| compound | system | functional | remark | (+1/-1) charge transition level above the VBM of 4H-SiC [eV] |
|---|---|---|---|---|
| interstitial H near the interface of nitrided SiO2 on 4H-SiC(11-20) | 1.5 Å into the 4H-SiC from interface 2, bonded to 1 N at charge +1, bonded to 2 Si at charge -1 | TASK | one site in one model; its depth differs with its charge; the same calculation in HSE06 missed its lab check | 1.68 |